HfMoC (space group P31m), Si substituting for C (site 1 of 2), 1 in 9 by GGA-PBEsol → ΔE$_{sub}$ 2.6 eV